Simulation summary

gaseous Mn2(CO)10⁺ (doublet, rearranged, cation of: dimanganese decacarbonyl) was studied in ωB97X-D3(BJ), where its manganese–manganese distance equals 2.842 Å and its minimum internuclear distance r$_{min}$(Mn–C) equals 1.856 Å.